HSE predicts that N substituting for O together with added F near the amorphous SiO2/amorphous InGaZnO4 interface (structural model 2) (in the amorphous InGaZnO4, 6.4 Å away from interface 1) (remark: one site in one model; a metastable level; the glass itself may hold the carrier; includes a wider rearrangement of the stack; this method missed its lab check) has a (+1/0) charge transition level above the VBM of amorphous InGaZnO4 of 2.01 eV.